crystal  symmetry  system  functional  result
MoNi2Al  P4/mmm  -  DFT-LDA  cell volume per atom 11.8 A^3/atom
Ni2In2Sb  P-3m1, trigonal  on the lattice of Au2In2Sb  hybrid DFT (HSE06)  density of states N(E) averaged over approximately EF ± 0.2 eV 0.443 states/eV per atom